DFT results

| crystal | symmetry | functional | cell volume per atom [Å^3/atom] |
|---|---|---|---|
| ordered BeGe₀.₅Si₀.₅P₂ | I4̄, No. 82 | r2SCAN | 17.1 |
| GaZn₃O₃N | P3m1, No. 156 | r2SCAN | 11.7 |